crystal	symmetry	case	method	remark	result
rhombohedral Ni5Mg3O8	R-3m	-	DFT-PBEsol	not the ground state; doubtful: the cells may be in different spin or electronic states, so their differences needn't come from the stated change	DOS within ~0.4 eV of EF 0.095 states/eV per atom; degree of spin polarisation around EF -38.55 %
cubic GaY3N	Pm-3m	neutral Vac(Y) defect, 40-atom supercell	DFT-HSE06	-	DOS within ~0.4 eV of EF 0.297 states/eV per atom
monoclinic Cr2Zr2HfN5	C2/m	neutral Vac(N) defect (next to 2 Cr, 1 Hf and 3 Zr), 30-atom supercell	DFT-PBEsol	-	DOS within ~0.4 eV of EF 0.410 states/eV per atom; degree of spin polarisation around EF 5.80 %; net spin magnetization integrated over the cell 14.06 μ_B; highest spin magnetic moment among all atomic sites 2.220 μ_B
triclinic Zn11CoMg	P-1	Sn(Zn) defect (next to 1 Co, 2 Mg and 9 Zn), sublattice concentration 1/22	mBEEF	-	DOS within ~0.4 eV of EF 0.322 states/eV per atom